Calculated properties

compound	system	theory	remark	result
a-In–Ga–Zn–O with cation ratio In:Ga:Zn = 3:1:1	In atom (with a share of the trapped electrons; neighbours O at 2.21, 2.23, 2.29 and 2.42 Å; nearest metal In at 3.22 Å; 1.77 Å from the defect) at an O vacancy (charge 0; the missing O was bonded to 4 In; nearest metals In at 1.8 Å, In at 2.1 Å, In at 2.4 Å, In at 2.6 Å and In at 3.8 Å)	LAK on r²SCAN geometries	such values missed their lab check, which had only other elements; a learned potential made the glass	nuclear quadrupole interaction constant C_Q(¹¹⁵In) 234 MHz; η (EFG) 0.17
amorphous In-Zn mixed oxide with a molar In-to-Zn ratio of 1:1	In atom (bonded to 6 O at 2.08 to 2.45 Å), quenched structure 5, no defects	r²SCAN with semicore states	such values missed their lab check, which had only other elements; a learned potential made the glass	nuclear quadrupole interaction constant C_Q(¹¹⁵In) 175 MHz
amorphous In-Ga mixed oxide with a molar In-to-Ga ratio of 3:1	In atom (bonded to 6 O and 1 H; to 6 O without the defect; 2.14 Å from the defect) at an O vacancy holding one H (charge +1; as H on metal; the missing O was bonded to 3 In and 1 Ga; nearest metals In at 2.1 Å, Ga at 2.2 Å, In at 2.2 Å, In at 2.5 Å and In at 3.4 Å)	LAK on r²SCAN geometries	such values missed their lab check, which had only other elements; a learned potential made the glass	nuclear quadrupole interaction constant C_Q(¹¹⁵In) 121 MHz
amorphous In-Ga-Zn oxide (In:Ga:Zn = 3:1:2)	In atom (neighbours O at 2.06, 2.06, 2.11, 2.22 and 2.25 Å; nearest metal Zn at 3.11 Å; 2.53 Å from the defect) at interstitial H (charge +1; as a hydroxyl; nearest metals Zn at 2.5 Å, In at 2.5 Å, In at 2.8 Å, In at 2.9 Å and Ga at 2.9 Å)	LAK on r²SCAN geometries	such values missed their lab check, which had only other elements; a learned potential made the glass	nuclear quadrupole interaction constant C_Q(¹¹⁵In) 324 MHz; η (EFG) 0.62
amorphous In-Ga-Zn oxide (In:Ga:Zn = 1:4:1)	In atom (bonded to 7 O; to 6 O without the defect; 2.78 Å from the defect) at interstitial H (charge +1; as a hydroxyl; nearest metals Zn at 2.4 Å, In at 2.7 Å, In at 2.8 Å, Zn at 2.9 Å and Ga at 3.2 Å)	DFT-r2SCAN	such values missed their lab check, which had only other elements; a learned potential made the glass	nuclear quadrupole interaction constant C_Q(¹¹⁵In) -308 MHz; η (EFG) 0.24
amorphous In-Zn mixed oxide with a molar In-to-Zn ratio of 2:1	In atom (neighbours O at 2.18, 2.19, 2.20, 2.20 and 2.23 Å; H at 1.92 Å; nearest metal In at 3.03 Å; 1.92 Å from the defect) at an O vacancy holding one H (charge -1; as H on metal; the missing O was bonded to 3 In; nearest metals In at 1.7 Å, In at 1.9 Å, In at 2.2 Å, In at 3.3 Å and In at 3.7 Å)	LAK on r²SCAN geometries	such values missed their lab check, which had only other elements; a learned potential made the glass; it may ionize in a larger cell; metals trap two of the electrons, and in HSE06 such forms are almost never as stable as charge +1	nuclear quadrupole interaction constant C_Q(¹¹⁵In) 95 MHz; η (EFG) 0.64
a-In–Ga–Zn–O with cation ratio In:Ga:Zn = 2:1:3	In atom (bonded to 5 O; to 6 O without the defect; 2.32 Å from the defect) at an O vacancy (charge +2; the missing O was bonded to 2 In and 2 Zn; nearest metals Zn at 2.1 Å, In at 2.3 Å, In at 2.3 Å, Zn at 2.4 Å and Zn at 3.5 Å)	LAK on r²SCAN geometries	such values missed their lab check, which had only other elements; a learned potential made the glass	nuclear quadrupole interaction constant C_Q(¹¹⁵In) 276 MHz
amorphous In-Zn mixed oxide with a molar In-to-Zn ratio of 1:3	In atom (bonded to 5 O; 3.91 Å from the defect) at an O vacancy holding one H (charge +1; as H on metal; the missing O was bonded to 1 In and 3 Zn; nearest metals Zn at 1.8 Å, Zn at 2.0 Å, In at 2.4 Å, Zn at 2.5 Å and Zn at 3.0 Å)	LAK on r²SCAN geometries	such values missed their lab check, which had only other elements; a learned potential made the glass	nuclear quadrupole interaction constant C_Q(¹¹⁵In) 286 MHz
amorphous In-Zn oxide (In:Zn = 5:1)	In atom (bonded to 5 O; 3.45 Å from the defect) at interstitial H (charge +1; as a hydroxyl; nearest metals In at 2.6 Å, In at 2.6 Å, In at 2.6 Å, In at 2.8 Å and In at 3.4 Å)	DFT-r2SCAN	such values missed their lab check, which had only other elements; a learned potential made the glass	nuclear quadrupole interaction constant C_Q(¹¹⁵In) 178 MHz; η (EFG) 0.63
amorphous In-Ga oxide (In:Ga = 1:2)	In atom (bonded to 6 O; 3.31 Å from the defect) at interstitial H (charge -1; as a hydroxyl; nearest metals Ga at 2.3 Å, Ga at 2.5 Å, In at 2.5 Å, Ga at 2.9 Å and In at 3.0 Å)	DFT-r2SCAN	such values missed their lab check, which had only other elements; a learned potential made the glass; metals trap two of the electrons, and in HSE06 such forms are almost never as stable as charge +1; includes a lasting rearrangement of the glass	nuclear quadrupole interaction constant C_Q(¹¹⁵In) -168 MHz; η (EFG) 0.22
a-In–Ga–Zn–O with cation ratio In:Ga:Zn = 2:3:1	In atom (bonded to 5 O; 3.59 Å from the defect) at an O vacancy (charge 0; the missing O was bonded to 2 In and 2 Ga; nearest metals In at 1.9 Å, Ga at 1.9 Å, Ga at 2.4 Å, In at 2.4 Å and In at 3.6 Å)	DFT-r2SCAN	such values missed their lab check, which had only other elements; a learned potential made the glass	nuclear quadrupole interaction constant C_Q(¹¹⁵In) 290 MHz; η (EFG) 0.50
amorphous In-Ga mixed oxide with a molar In-to-Ga ratio of 2:1	In atom (bonded to 5 O; 3.54 Å from the defect) at an O vacancy holding one H (charge +1; as H on metal; the missing O was bonded to 2 In and 1 Ga; nearest metals Ga at 1.9 Å, In at 2.1 Å, In at 2.2 Å, In at 3.4 Å and In at 3.6 Å)	LAK on r²SCAN geometries	such values missed their lab check, which had only other elements; a learned potential made the glass	nuclear quadrupole interaction constant C_Q(¹¹⁵In) -168 MHz
amorphous In-Zn mixed oxide with a molar In-to-Zn ratio of 1:2	In atom (bonded to 4 O; to 5 O without the defect; 3.50 Å from the defect) at interstitial H (charge +1; as a hydroxyl; nearest metals In at 2.5 Å, In at 2.5 Å, In at 2.6 Å, In at 2.7 Å and In at 3.5 Å)	DFT-r2SCAN	such values missed their lab check, which had only other elements; a learned potential made the glass; includes a lasting rearrangement of the glass	nuclear quadrupole interaction constant C_Q(¹¹⁵In) -310 MHz; η (EFG) 0.15
a-In–Ga–Zn–O with cation ratio In:Ga:Zn = 1:1:4	In atom (with a share of the trapped electrons; neighbours O at 2.06, 2.09 and 2.13 Å; nearest metal Zn at 2.72 Å; 1.82 Å from the defect) at an O vacancy holding one H (charge -1; as H on metal; the missing O was bonded to 1 In and 2 Zn; nearest metals Zn at 1.6 Å, Zn at 1.8 Å, In at 1.8 Å, Zn at 2.8 Å and In at 2.9 Å)	HSE06 on r²SCAN geometries	such values missed their lab check, which had only other elements; a learned potential made the glass; metals trap two of the electrons, and in HSE06 such forms are almost never as stable as charge +1	nuclear quadrupole interaction constant C_Q(¹¹⁵In) -195 MHz; η (EFG) 0.71
amorphous In-Ga mixed oxide with a molar In-to-Ga ratio of 1:5	In atom (bonded to 5 O at 2.10 to 2.20 Å), quenched structure 4, no defects	LAK on r²SCAN geometries	such values missed their lab check, which had only other elements; a learned potential made the glass; the sign means little, as η is near 1	nuclear quadrupole interaction constant C_Q(¹¹⁵In) 148 MHz
a-In–Ga–Zn–O with cation ratio In:Ga:Zn = 1:3:2	In atom (bonded to 5 O; 2.78 Å from the defect) at interstitial H (charge +1; as a hydroxyl; nearest metals Zn at 2.5 Å, Zn at 2.5 Å, In at 2.6 Å, In at 2.7 Å and In at 2.8 Å)	DFT-r2SCAN	such values missed their lab check, which had only other elements; a learned potential made the glass	nuclear quadrupole interaction constant C_Q(¹¹⁵In) 216 MHz; η (EFG) 0.14
a-In2O3	In atom (bonded to 5 O; to 6 O without the defect; 2.48 Å from the defect) at an O vacancy (charge +2; the missing O was bonded to 4 In; nearest metals In at 2.5 Å, In at 2.5 Å, In at 2.5 Å, In at 2.7 Å and In at 3.5 Å)	LAK on r²SCAN geometries	such values missed their lab check, which had only other elements; a learned potential made the glass	nuclear quadrupole interaction constant C_Q(¹¹⁵In) 238 MHz
amorphous In-Ga mixed oxide with a molar In-to-Ga ratio of 1:1	In atom (bonded to 6 O; 3.75 Å from the defect) at interstitial H (charge -1; as H on metal; nearest metals Ga at 1.7 Å, In at 1.8 Å, Ga at 2.7 Å, In at 3.1 Å and Ga at 3.3 Å)	LAK on r²SCAN geometries	such values missed their lab check, which had only other elements; a learned potential made the glass; usually not the lowest form at this charge; includes a lasting rearrangement of the glass	nuclear quadrupole interaction constant C_Q(¹¹⁵In) -142 MHz
a-In–Ga–Zn–O with cation ratio In:Ga:Zn = 5:1:6	In atom (bonded to 5 O; to 4 O without the defect; 2.59 Å from the defect) at interstitial H (charge +1; as a hydroxyl; nearest metals Zn at 2.4 Å, Zn at 2.4 Å, In at 2.6 Å, Ga at 2.7 Å and In at 2.9 Å)	LAK on r²SCAN geometries	such values missed their lab check, which had only other elements; a learned potential made the glass	nuclear quadrupole interaction constant C_Q(¹¹⁵In) 286 MHz
a-In–Ga–Zn–O with cation ratio In:Ga:Zn = 4:1:1	In atom (with a share of the trapped electrons; neighbours O at 2.12 and 2.16 Å; H at 1.82 Å; nearest metal In at 2.86 Å; 1.44 Å from the defect) at an O vacancy holding one H (charge -1; as H on metal; the missing O was bonded to 3 In; nearest metals In at 1.4 Å, In at 2.2 Å, In at 2.6 Å, In at 3.6 Å and Ga at 3.8 Å)	DFT-r2SCAN	such values missed their lab check, which had only other elements; a learned potential made the glass; metals trap two of the electrons, and in HSE06 such forms are almost never as stable as charge +1; includes a lasting rearrangement of the glass	nuclear quadrupole interaction constant C_Q(¹¹⁵In) -304 MHz; η (EFG) 0.70
amorphous In-Zn mixed oxide with a molar In-to-Zn ratio of 1:5	In atom (with a share of the trapped electrons; neighbours O at 2.15, 2.20, 2.22 and 2.28 Å; nearest metal Zn at 2.74 Å; 2.74 Å from the defect) at an O vacancy holding one H (charge -1; as H on metal; the missing O was bonded to 1 In and 3 Zn; nearest metals Zn at 1.8 Å, Zn at 2.0 Å, Zn at 2.2 Å, In at 2.7 Å and Zn at 3.0 Å)	DFT-r2SCAN	such values missed their lab check, which had only other elements; a learned potential made the glass; it may ionize in a larger cell; metals trap two of the electrons, and in HSE06 such forms are almost never as stable as charge +1; includes a lasting rearrangement of the glass	nuclear quadrupole interaction constant C_Q(¹¹⁵In) 123 MHz; η (EFG) 0.64
amorphous In-Ga-Zn oxide (In:Ga:Zn = 2:1:2)	In atom (bonded to 6 O; 3.95 Å from the defect) at an O vacancy holding one H (charge +1; as H on metal; the missing O was bonded to 1 In and 3 Zn; nearest metals Zn at 1.9 Å, Zn at 2.3 Å, Zn at 2.5 Å, In at 2.8 Å and Zn at 3.8 Å)	DFT-r2SCAN	such values missed their lab check, which had only other elements; a learned potential made the glass	nuclear quadrupole interaction constant C_Q(¹¹⁵In) 128 MHz; η (EFG) 0.78
a-In–Ga–Zn–O with cation ratio In:Ga:Zn = 2:1:1	In atom (bonded to 5 O; to 6 O without the defect; 3.51 Å from the defect) at an O vacancy holding one H (charge +1; as H on metal; the missing O was bonded to 3 In; nearest metals In at 1.9 Å, In at 2.1 Å, In at 2.3 Å, In at 3.1 Å and Ga at 3.3 Å)	DFT-r2SCAN	such values missed their lab check, which had only other elements; a learned potential made the glass; the sign means little, as η is near 1	nuclear quadrupole interaction constant C_Q(¹¹⁵In) 151 MHz; η (EFG) 0.94
amorphous In-Ga-Zn oxide (In:Ga:Zn = 10:1:1)	In atom (bonded to 6 O; 3.26 Å from the defect) at interstitial H (charge +1; as a hydroxyl; nearest metals In at 2.6 Å, In at 2.6 Å, Zn at 2.7 Å, In at 2.8 Å and In at 3.3 Å)	LAK on r²SCAN geometries	such values missed their lab check, which had only other elements; a learned potential made the glass	nuclear quadrupole interaction constant C_Q(¹¹⁵In) -218 MHz
a-In–Ga–Zn–O with cation ratio In:Ga:Zn = 3:2:1	In atom (bonded to 4 O and 1 H; to 6 O without the defect; 1.88 Å from the defect) at an O vacancy holding two H (charge 0; as two H on metals; the missing O was bonded to 3 In and 1 Ga; nearest metals In at 2.1 Å, Ga at 2.2 Å, In at 2.4 Å, In at 2.4 Å and Ga at 3.7 Å)	DFT-r2SCAN	such values missed their lab check, which had only other elements; a learned potential made the glass	nuclear quadrupole interaction constant C_Q(¹¹⁵In) 341 MHz; η (EFG) 0.38
amorphous In-Ga-Zn oxide (In:Ga:Zn = 5:1:3)	In atom (bonded to 5 O and 1 H; to 5 O without the defect; 2.34 Å from the defect) at an O vacancy with one H 2.4 Å away (charge -1; as H on metal; the missing O was bonded to 2 In, 1 Ga and 1 Zn; the metals nearest to the vacant site are In at 1.5 Å, In at 1.8 Å, Zn at 2.6 Å, Ga at 2.9 Å and Zn at 3.7 Å)	LAK on r²SCAN geometries	such values missed their lab check, which had only other elements; a learned potential made the glass; it may ionize in a larger cell; metals trap two of the electrons, and in HSE06 such forms are almost never as stable as charge +1; the sign means little, as η is near 1	nuclear quadrupole interaction constant C_Q(¹¹⁵In) 127 MHz
a-In–Ga–Zn–O with cation ratio In:Ga:Zn = 1:1:2	In atom (bonded to 5 O; 3.03 Å from the defect) at an O vacancy (charge 0; the missing O was bonded to 1 In and 2 Zn; nearest metals Zn at 1.6 Å, Zn at 1.6 Å, In at 2.1 Å, Zn at 2.8 Å and In at 3.0 Å)	DFT-r2SCAN	such values missed their lab check, which had only other elements; a learned potential made the glass	nuclear quadrupole interaction constant C_Q(¹¹⁵In) 192 MHz; η (EFG) 0.61